First-principles data

At the r²SCAN+rVV10 level, a short-circuited bottom SrRuO3(001) (SrO-terminated) / tetragonal P4mm PbTiO3(001) / top Pt(001) capacitor (17 cation planes thick, ending in TiO2, cubic perovskite SrRuO3 and fcc Pt strained to fit the film, abrupt single-domain model, polarized away from the top interface, reached by spontaneous reversal from the opposite polarity) (remark: not checked against measurements) shows an out-of-plane strain at the film centre with respect to bulk constrained to the same in-plane lattice of -2.2 % and a bulk-averaged out-of-plane polar cation–anion offset Δz_bulk of 0.41 Å.
According to r²SCAN+rVV10, the SrMoO3(001)/PbTiO3(001)/SrRuO3(001) stack, listed top to bottom, with both electrodes SrO-terminated and tetragonal P4mm PbTiO3, short-circuited (17 cation planes thick, ending in TiO2, cubic perovskite SrRuO3 and cubic perovskite SrMoO3 strained to fit the film, abrupt single-domain model, polarized away from the top interface, reached by spontaneous reversal from the opposite polarity) (remark: not checked against measurements) has an out-of-plane strain at the film centre with respect to bulk constrained to the same in-plane lattice of -2.7 % and a bulk-averaged out-of-plane polar cation–anion offset Δz_bulk of 0.41 Å.
At the r²SCAN+rVV10 level, a shorted capacitor of tetragonal (P4mm) PbZr0.5Ti0.5O3 (001) between V(001) electrodes (17 cation planes thick, ending in (Zr,Ti)O2, ordered alloy, bcc V strained to fit the film, abrupt single-domain model) (remark: not checked against measurements; the electrode is strained by up to 5.3%) shows an out-of-plane strain at the film centre with respect to bulk constrained to the same in-plane lattice of 0.0 %.
According to r²SCAN+rVV10, a T-phase (P4mm) PbTiO3 (001) layer between two grounded Cu (001) contacts (16 cation planes thick, ending in TiO2 below and PbO above, fcc Cu strained to fit the film, abrupt single-domain model, polarized toward the top interface) (remark: not checked against measurements; the electrode is strained by up to 8.7%) has an out-of-plane strain at the film centre with respect to bulk constrained to the same in-plane lattice of -1.0 %.
According to r²SCAN+rVV10, a TiN(001)/P4mm-PbZr0.5Ti0.5O3(001)/TiN(001) capacitor under short-circuit boundary conditions (17 cation planes thick, ending in (Zr,Ti)O2, ordered alloy, rock-salt TiN strained to fit the film, abrupt single-domain model) (remark: not checked against measurements; the electrode is strained by up to 5.5%) has an out-of-plane strain at the film centre with respect to bulk constrained to the same in-plane lattice of -0.4 %.